Calculated properties

compound	symmetry	system	method	remark	minimum first-shell distance around V [angstrom]	maximum first-shell V–neighbour separation r_max [angstrom]
monoclinic nickel vanadium oxide (NiVO4)	C2/m, #12	-	r2SCAN meta-GGA	-	1.623	1.696
monoclinic intermetallic V2RuIrRh8	C2/m, #12	-	r2SCAN meta-GGA	-	2.633	2.679
monoclinic VHf2SeS5	Cm, #8	-	rVV10	-	2.423	2.525
VTe	Cmcm	-1% biaxial strain in the (001) plane	DFT (PBEsol)	doubtful	2.762	2.792
α-Zn2V2O7	C2/c	-	r2SCAN meta-GGA	-	1.666	1.774
WV2MoSe8	Cm	-	r2SCAN+D3(BJ)	-	2.423	2.497
Ti3VB4	Cm	-	r2SCAN meta-GGA	-	2.306	2.509